Computed values

At the LDA level, B4N3Sb (Imm2) shows a density of states within about 0.2 eV of the Fermi level of 0.276 states/eV per atom.
At the LDA level, RuSe2 (ruthenium diselenide) (P-3m1) shows a density of states within about 0.2 eV of the Fermi level of 1.231 states/eV per atom, a mean Fermi velocity of 2.909 10⁵ m/s, a shear modulus (Hill average) of 18.94 GPa, a Young's modulus (Hill average) of 52.66 GPa and a Poisson's ratio (Hill average) of 0.390.